With DFT-r2SCAN, we obtain for Pt4RhTa5(101) surface [P4/mmm] (8.3 Å thick film) a specific surface energy of 2.85 J/m². With vdW-DF-cx, we obtain for In5NiY3(10-10) surface [P-62m] (19.1 Å thick film) (remark: doubtful: it includes the strain energy of another functional's geometry) a specific surface energy of 1.20 J/m². With MS-PBEl, we obtain for GaAu2BaSi(100) surface [P4/nmm] (9.1 Å thick film) (remark: doubtful: it includes the strain energy of another functional's geometry) a specific surface energy of 0.73 J/m². With MACE-MPA-0 (machine-learned potential), we obtain for Al5Cu4Rh(110) surface [P4/m] (18.6 Å thick film) a specific surface energy of 1.39 J/m². With PET-OMat-S (machine-learned potential), we obtain for the (110) surface of Nb5Mo4Al [P4/mmm] (9.1 Å film) a specific surface energy of 2.34 J/m². With PET-OMat-S (machine-learned potential), we obtain for W3Ta2Si10(001) surface [C2/m] (10.2 Å thick film) a specific surface energy of 1.97 J/m². With optPBE-vdW, we obtain for Sc3As2S(10-10) surface [P-3m1] (9.8 Å thick film) (remark: doubtful: it includes the strain energy of another functional's geometry) a specific surface energy of 1.88 J/m². Calculations on ZrY2As3(100) surface [I4/mmm] (8.0 Å thick film) with DFT (LDA) (remark: doubtful: it includes the strain energy of another functional's geometry) yield a specific surface energy of 1.52 J/m². With DFT-HSE06, we obtain for Nb3Zr2Hf2N7(100) surface [C2/m] (9.9 Å thick film) (remark: doubtful: it includes the strain energy of another functional's geometry) a specific surface energy of 2.13 J/m². With HSE12s, we obtain for ZnAgAu2(110) surface [P4/mmm] (4.2 Å thick film) (remark: doubtful: it includes the strain energy of another functional's geometry) a specific surface energy of 0.82 J/m². With DFT-HSE06, we obtain for NiPdPtCo(100) surface [I-4m2] (5.6 Å thick film) (remark: doubtful: it includes the strain energy of another functional's geometry) a specific surface energy of 1.64 J/m². Calculations on PbLiRbCl6(11-20) surface [P312] (9.9 Å thick film) with DFT-PBEsol yield a specific surface energy of 0.20 J/m². Calculations on Ni3PdPt2(11-20) surface [P3m1] (4.0 Å thick film) with DFT-HSE06 (remark: doubtful: it includes the strain energy of another functional's geometry) yield a specific surface energy of 1.79 J/m². With PET-OMat-S (machine-learned potential), we obtain for In3AsS3(010) surface [Cm] (10.1 Å thick film) a specific surface energy of 0.33 J/m². With DFT-r2SCAN, we obtain for the (010) surface of CsTlF2 [C2/m] (8.3 Å film) a specific surface energy of 0.16 J/m². With vdW-DF2, we obtain for NiCuLaGe2(100) surface [P4/nmm] (6.3 Å thick film) (remark: doubtful: it includes the strain energy of another functional's geometry) a specific surface energy of 0.92 J/m². With PET-OMat-S (machine-learned potential), we obtain for SrGeV2O8(100) surface [C2/m] (8.4 Å thick film) a specific surface energy of 1.59 J/m². With PBEsol+SOC, we obtain for α-Fe(110) surface (5.9 Å thick film) a specific surface energy of 2.93 J/m². Experimentally, Fe (bcc, Im-3m) has a mean surface energy of 2.1 J/m². Calculations on GaNi2Ti2(101) surface [P4/mbm] (9.6 Å thick film) with SOGGA (remark: doubtful: it includes the strain energy of another functional's geometry) yield a specific surface energy of 2.35 J/m². With DFT-PBEsol, we obtain for the (001) surface of CrIr4 [I4/m] (3.8 Å film) a specific surface energy of 3.33 J/m². With SevenNet-l3i5 (machine-learned potential), we obtain for Zn2AuPd8(001) surface [C2/m] (11.8 Å thick film) a specific surface energy of 1.46 J/m². Calculations on Ga2NiBa(001) surface [Cmcm] (7.1 Å thick film) with DFT-HSE06 (remark: doubtful: it includes the strain energy of another functional's geometry) yield a specific surface energy of 0.84 J/m². With DFT-HSE06, we obtain for In3AuBa(100) surface [I4mm] (7.1 Å thick film) (remark: doubtful: it includes the strain energy of another functional's geometry) a specific surface energy of 0.67 J/m². Calculations on Ga2S3(010) surface [Cm] (5.5 Å thick film) with HSEsol (remark: doubtful: it includes the strain energy of another functional's geometry) yield a specific surface energy of 0.51 J/m².